DFT results

IGZO (P2/m, #10), F–Al complex (F<sub>i</sub>–Al<sub>Ga</sub>), Ga and Zn ordered in rows, charge 0, spin 1/2, about C1 symmetry, nucleus: In with 6 O at 2.14 to 2.25 Å, 4.94 Å from the atom with the most spin by DD-PBE0 on HSE06 geometries (remark: the isotropic part lacks core polarization) -> Fermi contact hyperfine parameter a of ¹¹⁵In -6.06 MHz, ¹¹⁵In dipolar hyperfine coupling T (A∥ = A<sub>iso</sub> + 2T) 0.24 MHz
non-crystalline SiO<sub>2</sub> with 4.1 surface OH groups per square nanometer, reaction O-H* + Ru(tmm)(CO)3 → O-Ru(CO)3(tmm·H)* (Ru(tmm)(CO)3 = tricarbonyl(trimethylenemethane)ruthenium) at a full inhibitor layer of tris(dimethylamino)(methyl)silane (bound by SiMe(NMe2)3 + H* → SiC5H15N2* + C2H7N; 1.4 per nm²), less one molecule per cell,, lateral cell area: 1.45 nm² by r²SCAN+rVV10 (remark: not checked against measurements; one patch of a glass that a learned potential made; the slab has a lower form) -> E<sub>TS</sub> relative to the separated reactants 0.30 eV, activation barrier relative to the adsorbed state 1.10 eV, shift of the transition-state energy by the inhibitor, inhibited less uninhibited surface, each at its best site 0.14 eV, reaction energy from the separated reactants to the adsorbed products -1.24 eV
Σ79 (10 7 3)[-111] symmetric tilt grain boundary in fcc Cu by r2SCAN (remark: this method missed its lab check) -> GBE 0.979 J/m², interfacial excess volume per unit area 0.29 Å
gaseous Zn(OH)(hfac), name: (hexafluoroacetylacetonato)(hydroxo)zinc by binary-encounter-Bethe (BEB) theory on Hartree-Fock orbitals with an ωB97M-V threshold (remark: not checked against measurements) -> electron-impact total ionization cross section (TICS) at 100 eV 18.4 Å², electron-impact total ionization cross section (TICS) at 200 eV 17.1 Å², electron-impact total ionization cross section (TICS) at 500 eV 11.5 Å², electron-impact total ionization cross section (TICS) at 1000 eV 7.42 Å²
diamond(111) with one C–H bond at each surface C atom, gain peak (mostly the antisymmetric C-H stretch of CH3 bonded to Si) in the infrared difference spectrum (after less before, reacting groups only, field normal to the surface, 20 cm-1 line width) of the step C-H* + SiMe3(NMe2) → C-SiMe3* + HNMe2, lateral cell size 0.9 nm² by r²SCAN+rVV10 (remark: not checked against measurements; the product may have lower forms) -> IR intensity gained per cell (single-line equivalent at equal height) 31 km/mol
zinc-blende indium phosphide, In-site Ti (Ti<sub>In</sub>), charge state +1, free-carrier scattering neglected, defect concentration 1 × 10²⁰ cm⁻³ by r²SCAN + T-matrix and Boltzmann transport (remark: this method missed its lab check on dopants that give free carriers) -> mean rate of pure mass-difference scattering of phonons by defects at 0.5 THz 0.017 ns⁻¹, mean rate of pure mass-difference scattering of phonons by defects at 1 THz 0.32 ns⁻¹, mean rate of pure mass-difference scattering of phonons by defects at 1.5 THz 2.4 ns⁻¹, mean rate of pure mass-difference scattering of phonons by defects at 2 THz 14 ns⁻¹, mean rate of pure mass-difference scattering of phonons by defects at 3 THz 64 ns⁻¹
gaseous SiEtF3, name: ethyltrifluorosilane by CCSD(T)//ωB97X-D3(BJ) (remark: not checked against measurements; the ion is at best metastable) -> vertical photodetachment energy of the anion 1.58 eV
cyclo[C(CH2CH3)(SiCl2)CHCHCHCH] adsorbed on Ru/Si-terminated CsCl-type RuSi(110) by RPBE//rev-vdW-DF2 (remark: the same calculation in rev-vdW-DF2 missed its lab check) -> ΔE<sub>form</sub> (ref. CH<sub>4</sub>(g), SiH<sub>4</sub>(g), HCl(g), H<sub>2</sub>(g)) 6.79 eV
gas-phase reaction Ge(NMe2)(OiPr)3 → Ge(NMe2)(OiPr)2 + OiPr by ωB97M-V//PBE0-D3(BJ) (remark: not checked against measurements) -> bond dissociation enthalpy at 298 K 382.5 kJ mol⁻¹, reaction Gibbs free energy at 298 K and 1 bar 321 kJ mol⁻¹, reaction Gibbs free energy at 500 K and 1 bar 277 kJ mol⁻¹, reaction Gibbs free energy at 700 K and 1 bar 233 kJ mol⁻¹
Ti in place of Zn at the 180° domain wall on (21-30) in wurtzite ZnO, an IDB* with a kink every 2½ cells, whose step moves those kinks, charge +2, one defect per 89 Å² of wall by r²SCAN+rVV10 -> min. Ti bond length (most stable DW site) 1.83 Å, Bader charge of Ti at its most stable site at the domain wall 2.23 e, minimum Ti bond length in the lower-energy domain 1.84 Å, Bader charge of Ti in its preferred domain 2.23 e
amorphous In-Zn mixed oxide with a molar In-to-Zn ratio of 1:2, O atom (neighbours In at 2.16 Å (which has 4 O), In at 2.25 Å (6 O), In at 2.37 Å (6 O), In at 2.44 Å (6 O); 2.66 Å from the defect) at an O vacancy (charge +1; the missing O was bonded to 2 In and 2 Zn; nearest metals In at 1.8 Å, Zn at 2.0 Å, In at 2.6 Å, Zn at 3.0 Å and Zn at 3.0 Å) by LAK on r²SCAN geometries (remark: a learned potential made the glass; this form is never the stable one in HSE06) -> integrated s spin density within the atom's PAW sphere 0.005 electrons, α minus β p-electron population in the atom's PAW sphere 0.092 electrons
NbRh3 (P63/mmc) by PBEsol (remark: not checked against measurements) -> combined area of the spin-up and spin-down Fermi surfaces 33.4 Å⁻², average Fermi velocity 5.39 ×10⁵ m/s, density of states at the Fermi level 0.592 states/(eV atom)
H interstitial near the nitrided SiO<sub>2</sub>/4H-SiC interface on the polar faces, depth 1.2 Å in a-SiO<sub>2</sub> from interface 2, C-face 4H-SiC(000-1)/nitrided SiO<sub>2</sub>, binds to 1 N in charge state +1 and to 1 C in charge state -1 by HISS (remark: one site in one model; shallow levels aren't counted; probably a metastable form) -> equilibrium defect charge at E<sub>F</sub> − E<sub>V</sub> = 0, referenced to the 4H-SiC valence band 1 e, equilibrium charge state at E<sub>F</sub> = E<sub>C</sub> in 4H-SiC -1 e
gas-phase reaction AsH2(hmds) → AsH2 + hmds, hmds: bis(trimethylsilyl)amido by CCSD(T)//PBE0-D3(BJ) (remark: not checked against measurements) -> bond dissociation enthalpy at 298 K 290.1 kJ mol⁻¹
gaseous PO2⁺, singlet, cation of: phosphorus dioxide by ωB97X-D3(BJ) -> P Hirshfeld charge 1.11 e, Hirshfeld (stockholder) charge of each O atom -0.06 e
H-covered 4H-SiC(000-1), reaction CH3(g) + H* → CH4(g) (abstraction by a radical) at a surface C atom, 0.98 nm² cell by HSE06-D3(BJ)//r²SCAN+rVV10 (remark: not checked against measurements) -> adsorption energy of the reactant before it reacts (negative values mean binding) -0.14 eV, energy of reaction between isolated reactants and isolated products -0.29 eV, reaction energy ΔE, separated reactants → adsorbed products (before desorption) -0.46 eV, desorption energy of the gaseous product 0.17 eV
single-layer HfSe<sub>2</sub> stacked on polar single-layer In<sub>2</sub>S<sub>3</sub> with the α-In<sub>2</sub>Se<sub>3</sub> structure, (1×1) on (1×1), polar sheet strained to be commensurate, its out-of-plane polarisation away from the HfSe<sub>2</sub> stacked on its six-fold coordinated side by rev-vdW-DF2 (remark: not checked against measurements; rough, as the gap is nearly or fully closed) -> layer-layer binding energy 18.92 meV/Å^2, vdW gap d<sub>vdW</sub> (atomic plane to atomic plane) 2.950 Å
amorphous InGaZnO_x (In/Ga/Zn molar ratio 2/1/2), In atom (bonded to 6 O; 3.86 Å from the defect) at interstitial H (charge +1; as a hydroxyl; nearest metals Zn at 2.5 Å, Zn at 2.5 Å, Zn at 2.5 Å, In at 2.6 Å and In at 2.7 Å) by HSE06 on r²SCAN geometries (remark: such values missed their lab check, which had only other elements; a learned potential made the glass; the structure isn't a minimum in HSE06) -> ¹¹⁵In NMR quadrupolar coupling parameter C_Q 365 MHz
bare Ru(0001) surface, surface Ru atom (bonded to 9 Ru, and to 2 C of the adsorbate; 0.1 Å above the adsorbate-free surface's top heavy atom; one of 2 alike) beside intact adsorbed thiophene, surface coverage 0.99 nm⁻² by r²SCAN on r²SCAN+rVV10 geometries (remark: at best metastable, as a reacted form is lower) -> Bader atomic charge q(Ru) in the electronic ground state 0.09 e, QTAIM charge of Ru in the presence of the core hole, including the hole's charge -0.21 e
amorphous In-Ga-Zn oxide (In:Ga:Zn = 1:3:6), Zn atom (bonded to 4 O; 2.38 Å from the defect) at interstitial H (charge -1; as a hydroxyl; nearest metals Zn at 2.4 Å, Ga at 2.4 Å, Zn at 2.6 Å, Ga at 2.9 Å and Zn at 3.2 Å) by r2SCAN (remark: not checked against measurements; a learned potential made the glass; it may ionize in a larger cell; metals trap two of the electrons, and in HSE06 such forms are almost never as stable as charge +1; without the cell's charged background, about 0.2 eV higher per unit of positive charge; with the core hole its sign may differ) -> ΔE<sub>B</sub>(Zn 1s, initial state) with respect to the pristine-film Zn average -0.22 eV, Zn 1s binding energy shift without final-state effects, relative to the same atom in the absence of the defect -0.09 eV
Si-C hydrolysis step in acidic wet etching of low-k OSG (modeled by the SiF<sub>3</sub>-CH<sub>3</sub> cluster) with aqueous H<sub>3</sub>O⁺, 3 extra explicit H2O, [etchant] = 1 M, associative pathway by LC-ωPBE-D3(BJ)/SMD//B3LYP-D4 (remark: this method missed its lab check; probably too high, as the hydronium must stay beside the bond) -> Gibbs free energy of the reactant complex relative to the separated reactants at 25 °C 40.9 kJ mol⁻¹, Gibbs energy of activation for TS1 measured from the separated reactants (Si-O formation and H transfer, 25 °C) 104.0 kJ mol⁻¹, ΔG for forming the first intermediate, an adduct, from the separate reactants at 25 °C 80.9 kJ mol⁻¹, ΔG<sub>TS2</sub> (Si-O bond forming + H transfer, T = 25 °C, relative to the free reactants) 128.9 kJ mol⁻¹, relative free energy at 25 °C of the adduct formed as the second intermediate, with the sum of the isolated reactants set to zero 103.2 kJ mol⁻¹, G(INT3, adduct) − G(separated reactants) at 25 °C 66.5 kJ mol⁻¹
Zn at the Cu(111)/3C-SiC(111) coincidence interface with Si-terminated SiC, one impurity atom per 0.72 nm², near-coincidence match of 13:9 surface cells, in-plane rotation 13.9°, misfit accommodated by straining SiC -1.4% and -1.4% by r2SCAN (remark: not checked against measurements; an idealized interface, with no sites tried inside the SiC; the conductor would break within itself first) -> ΔE<sub>seg</sub> (free surface) for a solute moving from a bulk Cu substitutional site onto the Cu fracture surface, negative if bound -0.25 eV
benzaldehyde adsorbed on Si0.5Ge0.5(100)-(2×1), with one H on each dimer atom, coverage 0.82 per nm², intact by rev-vdW-DF2//r²SCAN+rVV10 (remark: not checked against measurements; one random arrangement of the alloy; at best metastable, as a reacted form is lower in r2SCAN+rVV10) -> adsorption energy (negative if bound) -0.40 eV
amorphous InGaZnO_x (In/Ga/Zn molar ratio 3/1/2), In atom (bonded to 6 O at 2.10 to 2.30 Å), sample 7, generated by quenching, no defect introduced by r²SCAN with semicore states (remark: such values missed their lab check, which had only other elements; a learned potential made the glass) -> ¹¹⁵In NMR quadrupolar coupling parameter C_Q 158 MHz